Computed values

We ran HSE06 on the Ge$_{\mathrm{Al}}$ defect in orthorhombic ScPtGaAl (#36) (1 in 8) and found that its density of states within about 0.4 eV of the Fermi level is 0.266 states/eV per atom.
We ran OFR2 on the neutral Mg$_{\mathrm{Pt}}$ defect (site 2 of 4) in tetragonal MgPt$_9$Al$_2$ (#123) (48-atom cell) and found that its density of states within about 0.4 eV of the Fermi level is 0.602 states/eV per atom.